First-principles data

## tungsten carbide (WC) (No. 187), WC-type, [2-1-10] tension under a constant hydrostatic tensile stress of 2 GPa, other stress components relaxed, stress and strain relative to the hydrostatic state
r2SCAN results
strain enthalpy at 30% tensile strain: 907.9 meV per atom

## niobium nitride (NbN) (No. 225), uniaxial tension along [111] superimposed on a constant hydrostatic tensile stress of 2 GPa, other stress components relaxed, stress and strain relative to the hydrostatic state
r2SCAN results
remark: in r2SCAN the structure is unstable, or nearly so, even before it's strained
strain enthalpy at 1% tensile strain: 0.6 meV per atom
strain enthalpy at 2.5% tensile strain: 3.8 meV per atom
strain enthalpy at 5% tensile strain: 15.8 meV per atom
strain enthalpy at 7.5% tensile strain: 35.5 meV per atom
strain enthalpy at 10% tensile strain: 61.3 meV per atom
strain enthalpy at 12.5% tensile strain: 90.5 meV per atom